Calculated properties

When oxygen vacancy near the a-Al<sub>2</sub>O<sub>3</sub>/a-SiO<sub>2</sub> interface (d = 4.4 Å from interface 1 into a-Al<sub>2</sub>O<sub>3</sub>, local coordination 3 × Al) is calculated with HSE06 (remark: one site in one model; the glass itself may hold the carrier; this method missed its lab check), the trap energy E<sub>T</sub> − E<sub>V</sub> for the 0/-2 transition, with respect to the a-Al<sub>2</sub>O<sub>3</sub> valence band is 5.33 eV, the E<sub>c</sub> − E(0/-2), amorphous Al<sub>2</sub>O<sub>3</sub> is 0.10 eV, the trap energy E<sub>T</sub> − E<sub>V</sub> for the 0/-2 transition, with respect to the a-SiO<sub>2</sub> valence band is 5.85 eV and the E<sub>c</sub> − E(0/-2), amorphous SiO<sub>2</sub> is 1.62 eV.